Relaxed structures from a DFT study of these cases:
- the reaction Ge(acac)3* + Hacac(g) → Ge(acac)4* + H* (on O) at a top Ge atom (originally bonded to 5 O) on bare rutile GeO2(110)
- the reaction Ge(acac)4* + 4 H* (on O) → Ge vacancy holding 4 H + Ge(acac)4(g) at a top Ge atom (originally bonded to 5 O) on bare rutile GeO2(110)
- the reaction Ge* + 4 Hacac(g) → Ge vacancy holding 4 H + Ge(acac)4(g) at a top Ge atom (originally bonded to 5 O) on bare rutile GeO2(110)
- the etch reaction GeO2(s) + 4 Hacac(g) → Ge(acac)4(g) + 2 H2O(g) of bulk GeO2 (P42/mnm)
- a top Ge atom (originally bonded to 5 O) carrying 3 acac (the surface has 3 H on its O atoms) on bare rutile GeO2(110)
- a top Ge atom (originally bonded to 5 O) carrying 4 acac (the surface has 4 H on its O atoms) on bare rutile GeO2(110)

They can include metastable forms and reference structures, such as a clean host or a free molecule. Learned potentials proposed many of the starting structures, and made any amorphous part.

A slab (C20Ge64H32O136), relaxed in r2SCAN+rVV10 with the first 96 atoms held:
252
Lattice="13.0533 0 0 -5.9274 10.9367 0 0 0 32.5" pbc="T T F"
O 6.525 0 6
O 9.047 1.367 6
O 11.57 2.734 6
O 1.039 4.101 6
O 3.561 5.469 6
O 6.084 6.836 6
O 8.606 8.203 6
O -1.925 9.57 6
Ge 7.786 0.684 7.067
Ge 10.309 2.051 7.067
Ge -0.222 3.418 7.067
Ge 2.3 4.785 7.067
Ge 4.822 6.152 7.067
Ge 7.345 7.519 7.067
Ge -3.186 8.886 7.067
Ge -0.664 10.253 7.067
O 11.24 0.332 7.162
O 4.332 1.034 7.163
O 0.709 1.699 7.162
O 6.855 2.402 7.163
O 3.231 3.066 7.162
O 9.377 3.769 7.163
O 5.753 4.434 7.162
O -1.154 5.136 7.163
O 8.276 5.801 7.162
O 1.369 6.503 7.163
O -2.255 7.168 7.162
O 3.891 7.87 7.163
O 0.267 8.535 7.162
O 6.414 9.237 7.163
O 2.79 9.902 7.162
O -4.117 10.604 7.163
Ge 13.052 0 7.459
Ge 2.521 1.367 7.459
Ge 5.043 2.734 7.459
Ge 7.566 4.101 7.459
Ge 10.088 5.468 7.459
Ge -0.443 6.835 7.459
Ge 2.079 8.203 7.459
Ge 4.602 9.57 7.459
O 6.525 0 8.44
O 9.047 1.367 8.44
O 11.569 2.734 8.44
O 1.038 4.101 8.44
O 3.561 5.468 8.44
O 6.083 6.835 8.44
O 8.606 8.202 8.44
O -1.925 9.569 8.44
O 13.051 0 9.256
O 2.52 1.367 9.256
O 5.043 2.734 9.256
O 7.565 4.101 9.256
O 10.087 5.468 9.256
O -0.444 6.836 9.256
O 2.079 8.203 9.256
O 4.601 9.57 9.256
Ge 6.524 0 10.282
Ge 9.046 1.367 10.282
Ge 11.569 2.734 10.282
Ge 1.038 4.101 10.282
Ge 3.56 5.468 10.282
Ge 6.083 6.835 10.282
Ge 8.605 8.202 10.282
Ge -1.926 9.569 10.282
O 4.682 0.388 10.39
O 10.889 0.978 10.391
O 7.204 1.756 10.39
O 0.358 2.345 10.391
O 9.727 3.123 10.39
O 2.88 3.713 10.391
O -0.804 4.49 10.39
O 5.403 5.08 10.391
O 1.718 5.857 10.39
O 7.925 6.447 10.391
O 4.241 7.224 10.39
O -2.606 7.814 10.391
O 6.763 8.591 10.39
O -0.083 9.181 10.391
O -3.768 9.958 10.39
O 2.439 10.548 10.391
Ge 1.259 0.683 10.512
Ge 3.781 2.051 10.512
Ge 6.304 3.418 10.512
Ge 8.826 4.785 10.512
Ge -1.705 6.152 10.512
Ge 0.818 7.519 10.512
Ge 3.34 8.886 10.512
Ge 5.862 10.253 10.512
O 13.051 0 11.677
O 2.52 1.367 11.677
O 5.043 2.734 11.677
O 7.565 4.101 11.677
O 10.087 5.468 11.677
O -0.444 6.835 11.677
O 2.079 8.202 11.677
O 4.601 9.569 11.677
O 1.034 4.09 12.246
O 6.085 6.83 12.206
O 6.515 0.013 12.264
O 9.052 1.379 12.263
O 11.569 2.736 12.274
O 3.593 5.471 12.253
O 8.58 8.189 12.263
O -1.93 9.578 12.251
Ge 7.792 0.679 13.421
Ge 2.312 4.8 13.373
Ge -3.208 8.868 13.396
Ge -0.662 10.25 13.43
O 11.201 0.386 13.548
O 0.685 1.75 13.54
Ge 10.326 2.06 13.469
Ge -0.242 3.412 13.459
O -1.119 5.088 13.541
O 8.263 5.837 13.549
Ge 4.871 6.193 13.468
O 1.396 6.456 13.532
O -2.279 7.223 13.529
Ge 7.292 7.49 13.474
O 3.899 7.832 13.539
O 0.234 8.595 13.535
O 6.436 9.2 13.533
O 2.753 9.961 13.549
O -4.092 10.554 13.54
O 4.355 0.983 13.556
Ge 2.511 1.361 13.587
O 6.889 2.35 13.569
Ge 5.052 2.735 13.59
O 3.21 3.105 13.555
O 9.402 3.714 13.569
Ge 7.57 4.115 13.639
O 5.735 4.463 13.559
Ge -2.959 5.467 13.637
Ge -0.442 6.838 13.629
Ge 2.076 8.208 13.639
Ge 7.109 10.934 13.613
Ge 4.602 9.561 13.656
O 1.072 4.103 14.63
O 3.56 5.454 14.649
O 6.51 0.008 14.708
O 9.031 1.364 14.666
O -1.478 2.733 14.748
O 6.083 6.834 14.66
O -4.437 8.202 14.674
O -1.945 9.573 14.656
O 13.024 0.007 15.46
O 2.496 1.335 15.49
O 5.061 2.708 15.481
O 7.576 4.137 15.55
O -2.924 5.491 15.483
O -0.435 6.864 15.483
O 2.049 8.21 15.495
O 4.592 9.553 15.511
Ge 9.051 1.372 16.445
Ge 1.06 4.092 16.403
Ge 3.556 5.558 16.427
H 6.286 7.897 16.427
Ge -1.954 9.563 16.434
H 5.893 5.762 16.529
Ge 8.602 8.087 16.464
Ge 0.605 10.92 16.533
Ge 3.755 2.059 16.636
O 4.658 0.361 16.738
Ge 1.169 0.626 16.737
O 10.83 1.019 16.738
O 0.398 2.385 16.694
Ge -1.489 2.754 16.708
O 9.692 3.084 16.709
Ge 6.355 3.414 16.74
O 2.879 3.752 16.715
O -0.71 4.46 16.677
O 7.209 1.742 16.759
Ge 8.892 4.896 16.841
O 5.331 4.994 16.77
O 1.733 5.775 16.754
Ge -1.647 6.15 16.831
O 4.185 7.121 16.844
Ge 0.822 7.528 16.83
O -2.603 7.88 16.778
O 6.849 8.631 16.752
O -0.156 9.249 16.761
O -3.754 9.9 16.794
O 2.411 10.631 16.762
O 8.008 6.492 16.881
Ge 3.379 8.76 16.863
Ge 5.808 10.261 16.853
O 13.019 0.046 17.919
O 2.504 1.419 17.914
O 4.978 2.731 17.871
O -2.836 5.403 17.94
O -0.408 6.836 17.938
O 2.018 8.259 17.95
O 7.564 4.083 18.009
O 4.587 9.545 17.956
O 11.445 2.793 18.617
H 2.954 1.004 18.695
H 5.072 2.236 18.731
H 1.037 2.913 18.892
H 0.628 4.675 18.944
H 9.38 1.634 19.117
H 3.211 4.837 19.178
H -0.911 8.708 19.283
H 1.11 9.942 19.326
C 0.506 3.695 19.429
H 3.161 6.627 19.373
H -4.154 8.072 19.386
H 7.365 9.025 19.391
H -2.488 9.572 19.356
H 3.191 10.812 19.366
C 0.605 10.9 19.387
C -0.963 3.416 19.533
H 5.272 7.792 19.5
C 7.355 1.085 19.596
C -0.808 10.871 19.586
C 8.827 0.875 19.677
O 4.393 0.958 19.654
O 6.841 2.254 19.744
C 3.587 5.695 19.743
C 5.078 5.687 19.72
C 5.803 6.863 19.656
C -1.465 9.53 19.739
O 5.585 4.497 19.798
C 7.189 6.911 19.79
C 7.916 8.204 19.846
Ge 7.413 4.09 19.936
O 7.947 5.883 19.934
O 9.223 3.662 20.11
H 0.94 3.798 20.422
H 9.14 1.037 20.714
C -1.581 3.892 20.689
H 3.266 5.54 20.779
H -1.552 9.318 20.81
C 10.116 4.101 20.935
H 8.086 8.427 20.905
H -0.914 4.299 21.434
H 4.975 2.361 21.54
O 7.184 3.953 21.769
H 8.998 5.585 22.036
C 9.763 4.826 22.189
C 5.353 2.627 22.53
C 6.058 3.944 22.464
H -2.399 5.264 22.631
O 7.195 6.721 22.673
H 6.066 1.848 22.812
H 9.326 4.116 22.896
C 5.57 5.035 23.123
H 4.528 2.639 23.24
C 6.118 6.38 23.153
H 4.304 7.524 23.287
H 4.656 4.882 23.686
C 5.241 7.409 23.839
H 5.756 8.366 23.878
H 4.977 7.086 24.849

A slab (C20Ge64H32O136), relaxed in r2SCAN+rVV10 with the first 96 atoms held:
252
Lattice="13.0533 0 0 -5.9274 10.9367 0 0 0 32.5" pbc="T T F"
O 6.525 0 6
O 9.047 1.367 6
O 11.57 2.734 6
O 1.039 4.101 6
O 3.561 5.469 6
O 6.084 6.836 6
O 8.606 8.203 6
O -1.925 9.57 6
Ge 7.786 0.684 7.067
Ge 10.309 2.051 7.067
Ge -0.222 3.418 7.067
Ge 2.3 4.785 7.067
Ge 4.822 6.152 7.067
Ge 7.345 7.519 7.067
Ge -3.186 8.886 7.067
Ge -0.664 10.253 7.067
O 11.24 0.332 7.162
O 4.332 1.034 7.163
O 0.709 1.699 7.162
O 6.855 2.402 7.163
O 3.231 3.066 7.162
O 9.377 3.769 7.163
O 5.753 4.434 7.162
O -1.154 5.136 7.163
O 8.276 5.801 7.162
O 1.369 6.503 7.163
O -2.255 7.168 7.162
O 3.891 7.87 7.163
O 0.267 8.535 7.162
O 6.414 9.237 7.163
O 2.79 9.902 7.162
O -4.117 10.604 7.163
Ge 13.052 0 7.459
Ge 2.521 1.367 7.459
Ge 5.043 2.734 7.459
Ge 7.566 4.101 7.459
Ge 10.088 5.468 7.459
Ge -0.443 6.835 7.459
Ge 2.079 8.203 7.459
Ge 4.602 9.57 7.459
O 6.525 0 8.44
O 9.047 1.367 8.44
O 11.569 2.734 8.44
O 1.038 4.101 8.44
O 3.561 5.468 8.44
O 6.083 6.835 8.44
O 8.606 8.202 8.44
O -1.925 9.569 8.44
O 13.051 0 9.256
O 2.52 1.367 9.256
O 5.043 2.734 9.256
O 7.565 4.101 9.256
O 10.087 5.468 9.256
O -0.444 6.836 9.256
O 2.079 8.203 9.256
O 4.601 9.57 9.256
Ge 6.524 0 10.282
Ge 9.046 1.367 10.282
Ge 11.569 2.734 10.282
Ge 1.038 4.101 10.282
Ge 3.56 5.468 10.282
Ge 6.083 6.835 10.282
Ge 8.605 8.202 10.282
Ge -1.926 9.569 10.282
O 4.682 0.388 10.39
O 10.889 0.978 10.391
O 7.204 1.756 10.39
O 0.358 2.345 10.391
O 9.727 3.123 10.39
O 2.88 3.713 10.391
O -0.804 4.49 10.39
O 5.403 5.08 10.391
O 1.718 5.857 10.39
O 7.925 6.447 10.391
O 4.241 7.224 10.39
O -2.606 7.814 10.391
O 6.763 8.591 10.39
O -0.083 9.181 10.391
O -3.768 9.958 10.39
O 2.439 10.548 10.391
Ge 1.259 0.683 10.512
Ge 3.781 2.051 10.512
Ge 6.304 3.418 10.512
Ge 8.826 4.785 10.512
Ge -1.705 6.152 10.512
Ge 0.818 7.519 10.512
Ge 3.34 8.886 10.512
Ge 5.862 10.253 10.512
O 13.051 0 11.677
O 2.52 1.367 11.677
O 5.043 2.734 11.677
O 7.565 4.101 11.677
O 10.087 5.468 11.677
O -0.444 6.835 11.677
O 2.079 8.202 11.677
O 4.601 9.569 11.677
O 1.025 4.097 12.245
O 3.588 5.475 12.247
O 6.089 6.833 12.209
O 6.516 0.011 12.278
O 9.042 1.372 12.266
O -1.485 2.739 12.27
O 8.58 8.186 12.266
O -1.916 9.573 12.258
Ge 10.321 2.05 13.446
Ge 2.312 4.799 13.373
Ge -3.202 8.877 13.384
O 11.209 0.385 13.546
Ge 7.769 0.67 13.466
O 4.342 0.978 13.542
O 0.683 1.749 13.548
O 3.197 3.112 13.534
Ge -0.238 3.409 13.457
O 5.733 4.469 13.534
Ge 4.867 6.188 13.459
O 1.396 6.457 13.523
O -2.285 7.213 13.541
Ge 7.289 7.491 13.48
O 3.904 7.832 13.541
O 0.238 8.593 13.533
O 6.438 9.195 13.537
Ge -0.645 10.265 13.476
O -4.093 10.556 13.55
Ge 2.514 1.367 13.606
O 6.894 2.357 13.556
Ge 5.046 2.73 13.585
O 9.406 3.721 13.581
Ge 7.561 4.109 13.619
O -1.125 5.088 13.55
Ge -2.957 5.464 13.619
O 8.272 5.836 13.566
Ge -0.436 6.845 13.598
Ge 2.078 8.213 13.644
O 2.759 9.958 13.558
Ge 7.113 10.931 13.613
Ge 4.603 9.561 13.658
O 1.061 4.114 14.632
O 3.55 5.467 14.645
O 9.051 1.374 14.654
O -1.478 2.736 14.74
O 6.085 6.809 14.664
O -4.44 8.198 14.677
O -1.954 9.553 14.653
O 6.508 0.009 14.766
O 5.044 2.701 15.418
O 2.501 1.365 15.517
O 7.542 4.145 15.536
O -2.917 5.485 15.525
O -0.423 6.873 15.45
O 2.058 8.208 15.498
O 4.616 9.56 15.514
O 7.108 10.936 15.468
H 5.864 5.729 16.157
Ge 9.046 1.378 16.423
Ge 1.065 4.12 16.405
Ge 3.561 5.575 16.429
Ge -1.948 9.569 16.425
Ge 8.601 8.102 16.457
O 4.619 0.339 16.728
Ge 1.193 0.65 16.737
O 10.829 1.046 16.738
O 7.257 1.776 16.713
Ge 3.804 2.086 16.703
O 0.391 2.418 16.697
Ge -1.479 2.758 16.674
O 9.702 3.123 16.694
O 2.867 3.789 16.736
O -0.735 4.486 16.675
Ge 8.814 4.841 16.742
O 5.356 5.049 16.668
O 1.72 5.81 16.748
Ge -1.602 6.19 16.723
H 6.283 7.853 16.747
O 2.448 10.63 16.738
Ge 6.522 0.012 16.766
Ge 6.268 3.392 16.754
Ge 0.835 7.558 16.829
O -2.598 7.86 16.789
O 6.874 8.628 16.83
O -0.169 9.221 16.75
O -3.751 9.884 16.8
O 8.078 6.49 16.938
O 4.171 7.146 16.866
Ge 3.38 8.799 16.857
Ge 5.823 10.279 16.851
O 5.024 2.708 17.84
O -0.027 0.085 17.915
O 2.489 1.435 17.939
O -0.422 6.824 17.913
O 7.571 4.083 17.989
O -2.827 5.373 17.969
O 2.016 8.293 17.959
O 4.61 9.558 17.959
O 11.435 2.826 18.609
H 2.912 0.967 18.691
H -3.193 5.926 18.677
H 1.033 2.935 18.902
C 6.54 -0.001 18.994
H 0.6 4.688 18.954
H 1.193 10.013 19.05
H 9.395 1.709 19.077
H 3.238 4.973 19.201
H -0.78 8.578 19.191
H 3.208 10.869 19.172
C 7.346 1.131 19.416
C 0.492 3.708 19.442
H 3.232 6.769 19.362
H -4.076 8.173 19.378
C 8.815 0.905 19.538
C -0.973 3.41 19.541
H 7.445 9.093 19.485
C -0.758 10.733 19.544
H 5.38 7.895 19.576
O 4.342 0.68 19.716
O 6.83 2.241 19.709
O 5.604 4.589 19.705
C 3.642 5.834 19.742
C 5.131 5.787 19.695
C 5.893 6.948 19.684
C 7.275 6.965 19.793
Ge 7.404 4.114 19.876
O 8.028 5.912 19.878
C 8.011 8.253 19.885
C -1.065 9.316 19.947
O 9.211 3.662 20.099
H -2.117 9.227 20.211
H 0.926 3.817 20.435
H 9.064 0.986 20.602
C -1.599 3.837 20.722
H 3.339 5.707 20.788
H -0.46 9.077 20.828
H 8.221 8.426 20.947
C 10.097 4.022 20.974
H 4.831 2.588 21.242
H -0.935 4.195 21.495
O 7.12 3.997 21.696
H 9.006 5.463 22.148
C 5.148 2.771 22.272
C 5.96 4.022 22.34
C 9.722 4.651 22.272
H 5.767 1.918 22.561
O 7.276 6.7 22.697
H -2.442 4.999 22.793
H 4.274 2.818 22.921
H 9.207 3.913 22.892
C 5.542 5.103 23.06
C 6.185 6.401 23.173
H 4.476 7.683 23.368
H 4.604 4.988 23.592
C 5.385 7.443 23.929
H 5.978 8.346 24.052
H 5.067 7.066 24.903

A slab (C20Ge64H32O136), relaxed in r2SCAN+rVV10 with the first 96 atoms held:
252
Lattice="13.0533 0 0 -5.9274 10.9367 0 0 0 32.5" pbc="T T F"
O 6.525 0 6
O 9.047 1.367 6
O 11.57 2.734 6
O 1.039 4.101 6
O 3.561 5.469 6
O 6.084 6.836 6
O 8.606 8.203 6
O -1.925 9.57 6
Ge 7.786 0.684 7.067
Ge 10.309 2.051 7.067
Ge -0.222 3.418 7.067
Ge 2.3 4.785 7.067
Ge 4.822 6.152 7.067
Ge 7.345 7.519 7.067
Ge -3.186 8.886 7.067
Ge -0.664 10.253 7.067
O 11.24 0.332 7.162
O 4.332 1.034 7.163
O 0.709 1.699 7.162
O 6.855 2.402 7.163
O 3.231 3.066 7.162
O 9.377 3.769 7.163
O 5.753 4.434 7.162
O -1.154 5.136 7.163
O 8.276 5.801 7.162
O 1.369 6.503 7.163
O -2.255 7.168 7.162
O 3.891 7.87 7.163
O 0.267 8.535 7.162
O 6.414 9.237 7.163
O 2.79 9.902 7.162
O -4.117 10.604 7.163
Ge 13.052 0 7.459
Ge 2.521 1.367 7.459
Ge 5.043 2.734 7.459
Ge 7.566 4.101 7.459
Ge 10.088 5.468 7.459
Ge -0.443 6.835 7.459
Ge 2.079 8.203 7.459
Ge 4.602 9.57 7.459
O 6.525 0 8.44
O 9.047 1.367 8.44
O 11.569 2.734 8.44
O 1.038 4.101 8.44
O 3.561 5.468 8.44
O 6.083 6.835 8.44
O 8.606 8.202 8.44
O -1.925 9.569 8.44
O 13.051 0 9.256
O 2.52 1.367 9.256
O 5.043 2.734 9.256
O 7.565 4.101 9.256
O 10.087 5.468 9.256
O -0.444 6.836 9.256
O 2.079 8.203 9.256
O 4.601 9.57 9.256
Ge 6.524 0 10.282
Ge 9.046 1.367 10.282
Ge 11.569 2.734 10.282
Ge 1.038 4.101 10.282
Ge 3.56 5.468 10.282
Ge 6.083 6.835 10.282
Ge 8.605 8.202 10.282
Ge -1.926 9.569 10.282
O 4.682 0.388 10.39
O 10.889 0.978 10.391
O 7.204 1.756 10.39
O 0.358 2.345 10.391
O 9.727 3.123 10.39
O 2.88 3.713 10.391
O -0.804 4.49 10.39
O 5.403 5.08 10.391
O 1.718 5.857 10.39
O 7.925 6.447 10.391
O 4.241 7.224 10.39
O -2.606 7.814 10.391
O 6.763 8.591 10.39
O -0.083 9.181 10.391
O -3.768 9.958 10.39
O 2.439 10.548 10.391
Ge 1.259 0.683 10.512
Ge 3.781 2.051 10.512
Ge 6.304 3.418 10.512
Ge 8.826 4.785 10.512
Ge -1.705 6.152 10.512
Ge 0.818 7.519 10.512
Ge 3.34 8.886 10.512
Ge 5.862 10.253 10.512
O 13.051 0 11.677
O 2.52 1.367 11.677
O 5.043 2.734 11.677
O 7.565 4.101 11.677
O 10.087 5.468 11.677
O -0.444 6.835 11.677
O 2.079 8.202 11.677
O 4.601 9.569 11.677
O 1.033 4.09 12.244
O 6.086 6.829 12.206
O 6.515 0.014 12.274
O 9.045 1.377 12.265
O 11.567 2.736 12.271
O 3.594 5.471 12.253
O 8.581 8.189 12.259
O -1.924 9.581 12.253
Ge 7.785 0.676 13.44
Ge 2.312 4.798 13.371
Ge -3.204 8.87 13.389
Ge -0.655 10.254 13.448
O 11.2 0.386 13.544
O 0.685 1.75 13.537
Ge 10.323 2.058 13.462
Ge -0.243 3.411 13.459
O -1.12 5.086 13.54
O 8.263 5.838 13.548
Ge 4.872 6.195 13.469
O 1.396 6.454 13.53
O -2.278 7.222 13.528
Ge 7.294 7.492 13.468
O 3.899 7.831 13.536
O 0.235 8.593 13.538
O 6.437 9.2 13.53
O -4.093 10.553 13.538
O 4.354 0.986 13.561
Ge 2.511 1.36 13.585
O 6.887 2.354 13.576
Ge 5.052 2.736 13.59
O 3.209 3.105 13.555
O 9.401 3.716 13.57
Ge 7.57 4.116 13.639
O 5.735 4.467 13.561
Ge -2.959 5.467 13.636
Ge -0.442 6.837 13.628
Ge 2.076 8.208 13.637
O 2.752 9.959 13.551
Ge 7.109 10.935 13.609
Ge 4.601 9.561 13.65
O 1.071 4.102 14.629
O 3.561 5.452 14.647
O 6.508 0.008 14.738
O 9.035 1.368 14.663
O -1.479 2.732 14.745
O 6.086 6.841 14.66
O -4.433 8.198 14.669
O -1.951 9.57 14.653
O 13.022 0.009 15.454
O 2.49 1.335 15.49
O 5.058 2.714 15.483
O -2.925 5.493 15.484
O -0.436 6.856 15.482
O 2.051 8.2 15.492
O 4.595 9.547 15.503
O 7.575 4.148 15.554
H 6.293 7.914 16.302
Ge 9.055 1.37 16.439
Ge 1.057 4.088 16.401
Ge 3.552 5.555 16.423
Ge -1.958 9.558 16.427
Ge 8.6 8.085 16.457
Ge 3.753 2.053 16.631
H 5.886 5.772 16.607
Ge 0.605 10.919 16.609
O 4.638 0.355 16.735
Ge 1.164 0.621 16.731
O 10.835 1.015 16.731
O 7.222 1.755 16.746
O 0.396 2.381 16.695
Ge -1.489 2.751 16.706
O 9.694 3.084 16.708
Ge 6.356 3.413 16.735
O 2.876 3.746 16.715
O -0.711 4.457 16.677
O 6.84 8.621 16.717
O -0.167 9.235 16.749
O 2.426 10.627 16.739
Ge 8.895 4.896 16.84
O 5.323 4.99 16.79
O 1.731 5.77 16.753
Ge -1.647 6.148 16.831
O 4.179 7.117 16.841
Ge 0.818 7.525 16.822
O -2.606 7.876 16.778
O -3.759 9.895 16.793
Ge 5.807 10.253 16.844
O 8.01 6.493 16.9
Ge 3.377 8.76 16.85
O 13.021 0.028 17.914
O 2.493 1.418 17.917
O 4.976 2.716 17.869
O -2.837 5.404 17.944
O -0.407 6.831 17.938
O 2.015 8.259 17.942
O 4.591 9.531 17.948
O 7.558 4.094 18.018
O 11.448 2.783 18.612
H 2.925 0.977 18.684
H 5.07 2.211 18.723
H 1.043 2.907 18.899
H 9.394 1.664 19.031
H 0.618 4.664 18.95
H 3.212 4.791 19.145
H 1.137 9.933 19.143
H -0.888 8.686 19.232
H 3.229 10.824 19.217
C 0.625 10.891 19.175
H 3.171 6.593 19.264
H -4.159 7.987 19.324
H 7.383 8.975 19.347
C 0.505 3.684 19.437
H 5.285 7.762 19.404
C 7.381 1.07 19.473
C -0.962 3.393 19.54
H -2.455 9.534 19.494
C -0.773 10.852 19.522
C 8.845 0.873 19.552
C 5.805 6.838 19.622
O 4.438 0.93 19.656
O 6.85 2.214 19.69
C 3.585 5.672 19.675
C 5.075 5.657 19.683
C -1.393 9.504 19.749
O 5.584 4.477 19.79
C 7.177 6.877 19.816
C 7.932 8.159 19.815
Ge 7.418 4.039 19.936
O 9.234 3.656 20.074
O 7.91 5.844 20.072
H 0.937 3.791 20.431
H 9.14 1.022 20.599
C -1.584 3.842 20.702
H 3.239 5.569 20.71
H 8.159 8.437 20.85
H -1.337 9.294 20.823
C 10.111 4.051 20.935
H 4.378 3.217 21.481
H -0.923 4.227 21.464
O 7.152 3.791 21.759
H 8.99 5.507 22.045
C 9.745 4.743 22.205
C 6.289 3.03 22.406
C 4.857 3.477 22.428
H 4.808 4.562 22.538
O 8.976 1.73 22.61
H -2.424 5.18 22.661
H 9.316 3.992 22.871
C 6.653 1.906 23.092
C 7.964 1.292 23.154
H 4.308 3 23.238
H 5.865 1.409 23.646
H 1.366 10.228 23.615
H 3.107 10.519 23.881
C 8.039 0.011 23.962
H 7.815 0.218 25.012
